Calculated properties

Compound  Case  Method  Remark  Quadrupole coupling C_Q of ¹⁷O [MHz]
amorphous InGaZnO4 of low density (4.75 g/cm³)  O atom (bonded to 1 In and 2 Ga; 3.06 Å from the defect) at interstitial H (charge -1; as H on metal; nearest metals Ga at 1.6 Å, In at 2.3 Å, Zn at 2.7 Å, Ga at 3.0 Å and Ga at 3.0 Å)  LAK on r2SCAN geometries  such values missed their lab check; a learned potential made the glass; usually not the lowest form at this charge; includes a lasting rearrangement of the glass  5.38